DFT results

ThCr2Si2-type SrRh2As2 (cell and coordinates from the r²SCAN meta-GGA) was studied in DFT-HSE06, where its vF (Fermi-surface average) equals 7.07 ×10⁵ m/s.
LuOsB2 (space group Pnma) (r2SCAN structure, axes b < a < c) was studied in LAK, where its vF (Fermi-surface average) equals 2.57 ×10⁵ m/s.
Within DFT-HSE06, P-Ti3AlC (cell and coordinates from the r²SCAN meta-GGA) (remark: the lattice has imaginary phonons at 295 K in one or more functionals) is found to have a vF (Fermi-surface average) of 4.22 ×10⁵ m/s.
Within DFT-r2SCAN, Y2AlGe3 (space group Pnma) (r2SCAN structure, axes b < a < c) is found to have a vF (Fermi-surface average) of 4.77 ×10⁵ m/s.
InBi (space group No. 129) (cell and coordinates from the r²SCAN meta-GGA) was studied in DFT-HSE06 (remark: without dispersion, so weakly bound layers or chains may lie too far apart), where its vF (Fermi-surface average) equals 8.49 ×10⁵ m/s.
Within DFT-HSE06, Mo2GaC MAX phase (space group P63/mmc) (r2SCAN structure) is found to have a vF (Fermi-surface average) of 5.93 ×10⁵ m/s.
Na2AuSn3 (space group No. 194) (cell and coordinates from the r²SCAN meta-GGA) was studied in r2SCAN + SOC, where its vF (Fermi-surface average) equals 4.72 ×10⁵ m/s.
Within LAK, KAu4Sn2 (space group I-4c2) (r2SCAN structure) is found to have a vF (Fermi-surface average) of 8.57 ×10⁵ m/s.